Calculated properties

* 2H-LaBr2 in P63/mmc: r2SCAN+rVV10 and HSE06 static dielectric constant 8
* GaS2 in P-1, No. 2: r2SCAN and r2SCAN+rVV10 static dielectric constant 9
* MoDyO4F in P21/c, No. 14: r²SCAN static dielectric constant 10
* La4Sr3O9 in Cc, No. 9: r²SCAN static dielectric constant 27
* Pd3P2S8 in P-3m1, No. 164: r2SCAN and r2SCAN+rVV10 static dielectric constant 7
* Gd2Si4CN6 in P21/c, No. 14: r2SCAN and HSE06 static dielectric constant 17
* ZrScAgSe4 in Imma, No. 74: r2SCAN and r2SCAN+rVV10 static dielectric constant 27
* Cr2PdAg2S6 in C2/m, No. 12: r2SCAN and HSE06 static dielectric constant 10
* MgBaP2O7 in P21/c, No. 14: r²SCAN static dielectric constant 7
* SnTeSe4 in C2/m, No. 12: r2SCAN and r2SCAN+rVV10 static dielectric constant 51
* MgI2O6 in P21, No. 4: r²SCAN static dielectric constant 7
* Ag2InBSe4 in I-4: r²SCAN static dielectric constant 11
* CdZn2O3 in Cc: r²SCAN static dielectric constant 11
* TcK2F6 in P-3m1, No. 164: r2SCAN and HSE06 static dielectric constant 7
* BaSeS3 in Pnma, No. 62: r2SCAN and r2SCAN+rVV10 static dielectric constant 11
* K3VO3S in P21/m: r²SCAN static dielectric constant 7